Task: estimate the r2SCAN+rVV10 result for Sc3Ti2Ta2AlB8C2 [P-6m2].
Answer: calculated density 6.31 g/cm3, energy relative to competing phases 46 meV per atom, E_coh per atom 6.95 eV/atom and total DOS at the Fermi energy 0.23 per eV per atom

Q: What does r2SCAN+rVV10 give for Y2CTe [P63/mmc]?
A: The calculated density is 5.93 g/cm3, the energy relative to competing phases is -39 meV per atom, the E_coh per atom is 5.84 eV/atom and the total DOS at the Fermi energy is 0.10 per eV per atom.

Task: estimate the r2SCAN+rVV10 result for Y5C2Te3 [P-6m2].
Answer: calculated density 6.01 g/cm3, energy relative to competing phases 18 meV per atom, E_coh per atom 5.66 eV/atom and total DOS at the Fermi energy 0.19 per eV per atom

Q: What does DFT (r2SCAN) give for ZrWNi6 [P-6m2]?
A: The calculated density is 10.73 g/cm3, the energy relative to competing phases is 34 meV per atom, the E_coh per atom is 5.42 eV/atom and the total DOS at the Fermi energy is 0.45 per eV per atom.

When GaAs (F-43m) is measured, the density is 5.3 g/cm³ (298 K) and the cohesive energy is 3.26 eV per atom.
Q: What does DFT (r2SCAN) give for zinc-blende GaAs?
A: The calculated density is 5.28 g/cm3, the energy relative to competing phases is -454 meV per atom and the E_coh per atom is 3.31 eV/atom.

Task: estimate the r2SCAN+rVV10 result for Ba4N2Br [R-3m].
Answer: calculated density 4.96 g/cm3, energy relative to competing phases 3 meV per atom, E_coh per atom 3.98 eV/atom and total DOS at the Fermi energy 0.29 per eV per atom

Task: estimate the DFT-PBEsol result for VCr2C2 [Cmcm].
Answer: calculated density 6.64 g/cm3, energy relative to competing phases 87 meV per atom and total DOS at the Fermi energy 0.70 per eV per atom

In the lab, ZnS (phase not stated) shows a density of 4 g/cm³ and a cohesive energy of 3.16 eV per atom.
Q: What does DFT (r2SCAN) give for 4H-ZnS [P63mc]?
A: The calculated density is 4.13 g/cm3, the energy relative to competing phases is -598 meV per atom and the E_coh per atom is 3.19 eV/atom.

Q: What does r2SCAN+rVV10 give for Tl7Ca2Cd12Te9F17 [P-4m2]?
A: The calculated density is 6.49 g/cm3, the energy relative to competing phases is 38 meV per atom and the E_coh per atom is 3.32 eV/atom.

Task: estimate the DFT (r2SCAN) result for Al28Ta3O45 [P321].
Answer: calculated density 5.03 g/cm3, energy relative to competing phases 83 meV per atom, E_coh per atom 6.46 eV/atom and total DOS at the Fermi energy 0.03 per eV per atom

Task: estimate the DFT (r2SCAN) result for Ti4C3N [R-3m].
Answer: calculated density 5.03 g/cm3, energy relative to competing phases 6 meV per atom, E_coh per atom 7.04 eV/atom and total DOS at the Fermi energy 0.18 per eV per atom

Task: estimate the DFT (r2SCAN) result for Nb2PS [P-6m2].
Answer: calculated density 6.53 g/cm3, energy relative to competing phases 22 meV per atom, E_coh per atom 5.94 eV/atom and total DOS at the Fermi energy 0.49 per eV per atom

Q: What does DFT (r2SCAN) give for Be3ZnGe4As8 [P-4]?
A: The calculated density is 4.98 g/cm3, the energy relative to competing phases is 10 meV per atom and the E_coh per atom is 3.44 eV/atom.

Q: What does r2SCAN+rVV10 give for TlGaO3 [P63/mmc]?
A: The calculated density is 8.79 g/cm3 and the E_coh per atom is 4.26 eV/atom.

Task: estimate the DFT (r2SCAN) result for CoNi [Pmma].
Answer: calculated density 9.19 g/cm3, energy relative to competing phases -9 meV per atom, E_coh per atom 4.71 eV/atom and total DOS at the Fermi energy 0.55 per eV per atom

Q: What does r2SCAN+rVV10 give for Cr3N2 [R-3c]?
A: The calculated density is 6.36 g/cm3, the energy relative to competing phases is 233 meV per atom, the E_coh per atom is 4.68 eV/atom and the total DOS at the Fermi energy is 0.53 per eV per atom.